With r²SCAN, we obtain for GaSb in Pa-3 an incompressibility of 52 GPa. Experimentally, GaSb (F-43m) has a bulk modulus of 56 GPa (polycrystal, 298 K).

With r²SCAN, we obtain for LaScO3 in Imma an incompressibility of 162 GPa.

With MACE-MPA-0 (machine-learned potential), we obtain for La2Cu2ZnCd in P-3m1 an incompressibility of 51 GPa.

Calculations on CaZn in Pnma with LDA yield an incompressibility of 37 GPa.

Calculations on Fe<sub>5</sub>BGe<sub>2</sub> in I4/mcm (on the lattice of Fe5BSi2) with r²SCAN yield an incompressibility of 250 GPa.

Calculations on EuMg<sub>2</sub>Ge<sub>2</sub> in I4/mmm with PET-OMat-S (machine-learned potential) yield an incompressibility of 48 GPa.

With MACE-MPA-0 (machine-learned potential), we obtain for Y<sub>2</sub>MnNi<sub>4</sub>As<sub>3</sub> in P-4m2 an incompressibility of 116 GPa.

With PET-OMAD-S+D3(BJ) (machine-learned potential), we obtain for MgZn<sub>3</sub>S<sub>3</sub>Se in Cm an incompressibility of 71 GPa.

With MACE-MPA-0 (machine-learned potential), we obtain for TaNbInB in P-3m1 an incompressibility of 147 GPa.

Calculations on TaSe<sub>2</sub> in R-3m (on the lattice of TaS2) with r2SCAN+D3(BJ) yield an incompressibility of 92 GPa. When unstrained TaSe2 (phase not stated) is measured, the bulk modulus is 44 GPa.

With r2SCAN+D3(BJ), we obtain for C6N4 in P21/c an incompressibility of 9 GPa.

With EAM (force field), we obtain for ordered W<sub>1.5</sub>Mo<sub>1.5</sub>Ni in P4mm an incompressibility of 123 GPa.

With PBEsol, we obtain for Lu<sub>6</sub>In<sub>2</sub>N in Fm-3m an incompressibility of 74 GPa.

Calculations on ScRuSn<sub>5</sub> in P4/mmm with PET-OMat-S (machine-learned potential) yield an incompressibility of 70 GPa.

With PET-OMAD-S (machine-learned potential), we obtain for Cu<sub>2</sub>HgSnSTe<sub>3</sub> in Cm an incompressibility of 52 GPa.

With MACE-MPA-0 (machine-learned potential), we obtain for VPdSi in Pnma an incompressibility of 186 GPa.